Simulation summary

At the r2SCAN+rVV10 level, CuTe (001) (Pmmn) on FeS2 (100) (Pa-3) (remark: this method failed a lab check: work of separation) shows an interfacial work of separation of 0.325 J/m2.
According to r2SCAN+rVV10, Rh(001) on ZnF2(110) (rutile structure) (remark: this method failed a lab check: a work of adhesion's change between two substrates) has an interfacial work of separation of 0.940 J/m2, a work of adhesion (limited to the metal's work of cohesion) of 0.937 J/m2 and a contact angle of 134 degrees.
At the r2SCAN+rVV10 level, Pnnm Bi2O2S(021) on P-6m2 InSe(0001) shows an interfacial work of separation of 0.254 J/m2, a minimum distance across the interface d_min of 3.32 Å and an interface dipole barrier of 0.0997 eV.
At the r2SCAN+rVV10 level, MoS2 (0001) (P63/mmc) on AlGaN2 (100) (Pmc21) [wurtzite (11-20)] shows an interfacial work of separation of 0.381 J/m2, a minimum distance across the interface d_min of 2.99 Å and an interface dipole barrier of -0.177 eV.